Calculated properties

compound, theory, remark, result
reaction Mo(CH2CHCH2)Cp(CO)2* → Mo(CH2CHCH2)(CO)2* + (Cp)* on Mo(110), rev-vdW-DF2, this method missed its lab check; it probably has a faster way to split; DFT didn't follow the whole path, "intrinsic activation energy of the surface step, from the adsorbed reactant 1.44 eV; saddle-point energy with respect to the gaseous reactant -3.73 eV"
"H-transfer step from adsorbed AlHF to the Ru(0001) surface, AlHF* → AlF* + H*", rev-vdW-DF2, this method missed its lab check, "intrinsic activation energy of the surface step, from the adsorbed reactant 0.04 eV"
"H-transfer step from adsorbed CNH2 to the Rh(111) surface, CNH2* → CNH* + H*", rev-vdW-DF2, this method missed its lab check, "intrinsic activation energy of the surface step, from the adsorbed reactant 1.37 eV"